Simulation summary

Calculations on HfCo2NiSi4 in #6 with r2SCAN meta-GGA yield a density of states within about 0.2 eV of the Fermi level of 0.431 states/eV per atom.